First-principles data

| formula | space group | method | remark | ΔH_f [eV per atom] |
|---|---|---|---|---|
| orthorhombic Cs2FH2I3 | Fmm2 | vdW-DF3-opt2 | - | -1.36 |
| LaBS3 | C2/m | r2SCAN+D3(BJ)-ATM+SOC | - | -1.55 |
| hexagonal AlC2Nb4Sn | P-6m2 | PET-OMAD-S (machine-learned potential) | - | -0.54 |
| cubic IrMoTaV | F-43m | DFT-r2SCAN | - | -0.39 |
| hexagonal AsNTi3 | P63/mmc | SCAN+rVV10 | - | -1.05 |
| trigonal Bi2Mg2Sr | P-3m1 | DFT-HSE06 | - | -0.73 |
| orthorhombic Ge2Hf2NbTa | Immm | DFT-HSE06 | - | -0.70 |
| monoclinic Au2Rb2Te4Th | C2/m | PET-MAD-S 1.6 (machine-learned potential) | - | -1.06 |
| tetragonal CsRb3S2 | P-4m2 | DFT-PBEsol | - | -1.05 |
| rhombohedral GeIn3Sb3Sn2 | R3 | DFT-PBEsol | - | 0.01 |
| tetragonal AuCu2Rh | P4/mmm | LAK | - | 0.03 |
| cubic Al3Au4GaMg4 | P-43m | DFT-HSE06 | - | -0.40 |
| orthorhombic HfOV2 | Cmmm | LAK | - | -1.19 |
| trigonal P2ReV | P-3m1 | r2SCAN-L | - | -0.49 |
| trigonal CaIrO6Pt | P312 | vdW-DF2 | - | -1.50 |
| tetragonal LaNPt | P42/mmc | DFT-r2SCAN | - | -1.04 |
| tetragonal HfN2Ta | I41/amd | DFT-r2SCAN | - | -1.42 |
| hexagonal Al6ScY2 | P6/mmm | DFT-HSE06 | - | -0.55 |
| Pd3CuZn2 | P4/mmm | r2SCAN-L | - | -0.43 |
| rhombohedral Se6Sn2Ti | R-3 | DFT (LDA) | doubtful: it includes the strain energy of another functional's geometry | -0.52 |
| trigonal CHf6O2 | P-31m | DFT-HSE06 | doubtful: it includes the strain energy of another functional's geometry | -1.39 |
| tetragonal Cs2HgTe2 | I4/mmm | r2SCAN+D3(BJ) | - | -0.89 |
| tetragonal Ag2GeNiS4 | I-4 | TM | doubtful: it includes the strain energy of another functional's geometry | -0.18 |
| tetragonal Cd3MgS4 | I-42m | DFT-PBEsol | - | -0.84 |